The reaction 1/2 H2(g) → H(surface) on Si(110), with one H on each top Si atom, after adsorbing 6.4 H per nm² (1.25 nm² cell) was studied in r2SCAN+rVV10 (remark: this method missed its lab check on metals; a rebuilt layer, which a real surface needn't reach), where its mean energy change of the reaction on going from zero to this coverage equals 0.06 eV and its incremental reaction energy, averaged from 4.8 per nm² up to this coverage equals 0.02 eV.
The reaction N(surface) + 3/2 Br2(g) → 3 Br(surface) + 1/2 N2(g) on initially bare (10-10) surface of AlN after replacing 3.2 N per nm² with 3 Br each (simulation cell with a 0.93 nm² cross-section parallel to the surface) was studied in HSE06//r2SCAN+rVV10 (remark: not checked against measurements; a rebuilt layer, which a real surface needn't reach), where its mean energy change of the reaction on going from zero to this coverage equals -3.88 eV.